Within HSE06 hybrid DFT, Ba2Sr2Ge2AsSe7 [P1] (close pair) is found to have a calculated width of the largest electronic gap close to EF of 1.967 eV and a calculated energy of the lowest unoccupied state relative to the highest occupied state of 1.967 eV.